Computed values

| Compound | Symmetry | Functional | Energy of formation [eV per atom] | measured |
|---|---|---|---|---|
| ThMo2 | Fd-3m, no. 227 | PBEsol | 0.14 | - |
| BaLa9As8SeS | R3m, no. 160 | r²SCAN+rVV10 | -1.96 | - |
| BiAsO4 | I41/amd, no. 141 | r2SCAN | -1.41 | BiAsO4 (phase not stated): formation enthalpy -795.21 kJ/mol (298.15 K) |
| TaRe2Rh3 | P2/c | r2SCAN | -0.34 | - |